When a Ga atom (bonded to 4 O at 1.78 to 1.92 Å) in a-InGaZnO (In:Ga:Zn = 1:3:6) (sample 2, generated by quenching, no defect introduced) is calculated with DFT (r2SCAN) (remark: such values missed their lab check; a learned potential made the glass), the C_Q(⁷¹Ga) is -21.6 MHz and the quadrupole asymmetry parameter η is 0.29.

When a Zr atom (bonded to 6 O at 1.98 to 2.23 Å; 2.8 Å from the defect's centre; 1.1 Å into the amorphous ZrO2 from the interface) at interstitial H (charge +1; at the interface) in a stack of a-ZrO2/a-Al2O3 stack is calculated with HSE06 ΔSCF (remark: atoms' shifts narrowly missed their lab check; one small model of the interface), the Zr 3d core-level shift relative to the same atom in the defect-free structure is 0.49 eV.

When the reaction Mo((CH3)3CN)2(N(CH3)2)2* → Mo((CH3)3CN)(N(CH3)2)2* + (CH3)3CN* on Mo(110) precovered with 2.3 (CH3)3CN per nm² (1.75 nm² cell) is calculated with harmonic transition-state theory on RPBE//rev-vdW-DF2 (remark: may be too fast, as any rise to the separated fragments isn't counted), the log10 γ (reaction probability per gas-phase collision with the surface, no blocking by the layer, 300 °C) is -56.3.

We ran a collision-limit estimate on r2SCAN-D4//PBE0-D3(BJ) on the gas-phase reaction AlMe3(CO) → AlMe3 + CO (remark: not checked against measurements) and found that its log10 of an upper bound on the high-pressure rate constant in s⁻¹ at 200 °C is 12.9.

We ran PBE0-D3(BJ)//ωB97X-D3(BJ) on the gas-phase dissociative ionization e⁻ + GeHMeCl2 → GeHCl2⁺ + CH3 + 2 e⁻ (remark: not checked against measurements) and found that its minimum energy thermochemically required for the reaction at 0 K is 11.50 eV.

We ran scalar-relativistic r2SCAN on an isolated neutral F–Na atom pair (most stable electronic state found within the spin-unrestricted approach) and found that its N↑ − N↓ at 1.2 Å separation is 0.00, its N↑ − N↓ at 1.3 Å separation is 0.00, its N↑ − N↓ at 1.4 Å separation is 0.00 and its N↑ − N↓ at 1.5 Å separation is 0.00.

We ran a collision-limit estimate on r2SCAN-D4//PBE0-D3(BJ) on the gas-phase reaction RuF3 → RuF2 + F (remark: not checked against measurements; spin-orbit coupling is treated only roughly) and found that its log10 of an upper bound on the high-pressure rate constant in s⁻¹ at 200 °C is -22.3, its log10 of an upper bound on the high-pressure rate constant in s⁻¹ at 300 °C is -15.7 and its log10 of an upper bound on the high-pressure rate constant in s⁻¹ at 400 °C is -11.0.

We ran ωB97M-V//ωB97X-D3(BJ) on gaseous TeH(SH) (name: hydrido(sulfanyl)tellurium) and found that its proportion of Te 5p character in the vertically ionised molecular orbital is 94 % and its RMS radius of the orbital vacated by vertical ionization is 1.6 Å.

We ran DFT (r2SCAN) on Ru [P63/mmc] (relaxed (0001)[1-100] shear, constant hydrostatic P = 8 GPa, stress and strain measured from the pressurized state) (remark: not checked against measurements) and found that its ideal shear strength (ISS) taken as the first peak in true stress is 19.2 GPa and its engineering shear strain at peak shear stress is 12.2 %.

We ran ωB97M-V//ωB97X-D3(BJ) on the gas-phase dissociation AlMe2(OtBu)⁻ → AlMe2⁻ + OtBu (remark: not checked against measurements; the ion is at best metastable) and found that its 0 K dissociation energy is 4.00 eV.

When Ce-substituted Hf0.5Zr0.5O2 (monoclinic, P21/c) with a Ce cation fraction of 6.25% (film constrained in plane to the (001) net of the polar phase, biaxially strained by -3%, own lowest-energy orientation, alloy modeled by one Hf15Zr15Ce2O64 SQS) is calculated with r2SCAN+rVV10 (remark: not checked against measurements), the mean strain-clamped static permittivity, electronic plus ionic is 18.3, the clamped out-of-plane static dielectric constant with the long axis normal to the film and the 2-fold axis in-plane is 16.0, the mean high-frequency relative permittivity is 4.90, the lowest principal clamped static permittivity ε^S is 15.7, the middle principal static relative permittivity at fixed strain is 19.0 and the largest eigenvalue of the static dielectric tensor at fixed strain is 20.1.

When an O atom (bonded to 2 Si at 1.60 to 1.65 Å with an angle of 151°; 3.9 Å from the defect's centre; 0.9 Å into the amorphous SiO2 from the interface) at a Si dangling bond (backed by three Si, a centre of the Pb family) (charge 0; spin moment 1 μB; 0.8 Å into the Si from the interface) in a stack of SiO2/Si(111) is calculated with HSE06 ΔSCF (remark: atoms' shifts narrowly missed their lab check; one small model of the interface; the mean of any spin-split line), the O 1s core-level shift relative to the same atom in the defect-free structure is -0.01 eV.

When RuO4 on the bare Cu2O(111) surface (adsorbed without dissociation, 0.81/nm²) is calculated with RPBE-D3//r2SCAN+rVV10 (remark: not checked against measurements; partly dissociated, with a bond stretched by over 18%; a bond of the surface opens), the energy of adsorption, negative when adsorption is favorable is -1.04 eV.

When aqueous [Ru(C2O4)(H2O)4]⁺ (octahedral, doublet, ligand bound by 2 carboxyl O; ligand, in any protonation state: oxalate) is calculated with ωB97M-V/SMD//B3LYP-D4 with 12 explicit outer waters, the sum of IAO charges on the outer-shell water molecules is 0.54 e.

When gaseous MoO2Cl(NEtMe)⁺ (doublet, cation of: chloro(ethylmethylamido)dioxomolybdenum) is calculated with ωB97X-D3(BJ) (remark: the ion is at best metastable), the smallest N–Mo–O valence angle is 103 deg, the ∠(N–Mo–O)_max is 108 deg and the O–Mo–O valence angle is 107 deg.

When the F_N-F_N complex in α-GaN (q = +2, point group C1) is calculated with DFT (r2SCAN), the average distance to 2 neighbouring Ga atoms from the defect F whose closest Ga is nearer is 2.045 Å, the mean bond length d_F–Ga over 2 bonds of the defect F whose shortest bond to Ga is the longer of the two is 2.083 Å and the net spin magnetic moment is 0 Bohr magnetons.

When a molybdenum adatom on gold (100) is calculated with RPBE (remark: the same calculation in r2SCAN+rVV10 missed its lab check on barriers; the adatom is metastable, as it's lower once it enters or rearranges the surface; functionals disagree on its spin), the lowest hopping diffusion barrier is 0.756 eV and the Ea for exchange with a surface atom is 0.072 eV.

We ran DFT (r2SCAN) on Cu substituting for Al at the Σ5 (310)[001] symmetric tilt grain boundary in CsCl-type IrAl (one solute atom per 0.85 nm²) (remark: not checked against measurements) and found that its min E_seg vs. substitutional solute in bulk IrAl (E_seg < 0: segregation favored) is -0.06 eV.

When the reaction Rh(Cp)* → Rh* + (Cp)* on Al/Rh-terminated RhAl(110) is calculated with r2SCAN+rVV10//rev-vdW-DF2 (remark: the same calculation in rev-vdW-DF2 missed its lab check; a much lower path may exist; DFT didn't follow the whole path), the activation energy from the adsorbed reactant is 1.97 eV.

When an O vacancy (charge +2; 3.6 Å into the amorphous Al2O3 from the interface at the Ga face (0001) of GaN; nearest its centre are O at 2.1 Å, Al at 2.1 Å and Al at 2.1 Å) in a stack of Al2O3/GaN(0001) interface is calculated with PBEsol on HSE06 geometries (remark: atoms' shifts narrowly missed their lab check; one small model of the interface; the glass has partly ordered; includes a wider rearrangement of the stack), the defect-induced initial-state O 1s core-level shift for one atom 2.6 Å from the defect center is 1.33 eV, the defect-induced initial-state Al 2p core-level shift for one atom 2.6 Å from the defect center is 0.83 eV, the defect-induced initial-state O 1s core-level shift for one atom 2.7 Å from the defect center is 0.97 eV, the defect-induced initial-state Al 2p core-level shift for one atom 2.7 Å from the defect center is 0.60 eV, the defect-induced initial-state Al 2p core-level shift for one atom 2.9 Å from the defect center is 0.80 eV and the defect-induced initial-state O 1s core-level shift for one atom 2.9 Å from the defect center is 0.85 eV.

When the Va_O-Va_O complex in ordered Hf0.5Zr0.5O2 [Pc] (atomically ordered alloy, global-minimum geometry for each charge state q) is calculated with DFT (r2SCAN) (remark: the supercell may bias an open shell's anisotropy; not checked against measurements), the lowest principal value of the defect elastic dipole, q = +1, Fermi energy at the valence-band maximum (expansion positive) is -7.8 eV, the intermediate principal component of the defect elastic dipole in charge state +1, Fermi energy at the valence-band maximum, positive for a defect that expands the host is -5.1 eV and the elastic dipole tensor, max. principal value (q = +1, EF at VBM, > 0 for expansion) is 0.2 eV.

When the aqueous equilibrium [B(OH)3] + H4SiO4 ⇌ [B(H3SiO4)(OH)2] + H2O (ligand, in any protonation state: silicate) is calculated with ωB97M-V/SMD//B3LYP-D4 with 12 explicit outer waters plus a DLPNO-CCSD(T) correction found without them (remark: not checked against measurements, and ωB97M-V/SMD's mean absolute error on binding constants is 1.8 log units), the log_10 K (25 °C) is 0.5.

When reacted ZnEt2 (split into C2H5Zn (on W) and C2H5 (on W)) on bare W(110) (coverage 0.88 per nm²) is calculated with r2SCAN on r2SCAN+rVV10 geometries (remark: other products may be lower), the work function with the adsorbate present is 4.39 eV.

We ran r2SCAN+rVV10 on a 2-atom Au cluster on bare Si(100), with buckled dimers (p(2×2)) (lowest heaped or upright form) (remark: the heaped form may be barely stable, or a saddle) and found that its minimum Au–Au distance within the cluster is 2.52 Å, its d_min to surface Si is 2.26 Å, its cluster net charge from Bader analysis is -0.79 e, its ms of the cluster (Hirshfeld, net) is 0.0 Bohr magnetons and its metal–support adhesion energy of the whole cluster, with the free cluster held in its adsorbed shape (positive if bound) is 2.50 eV.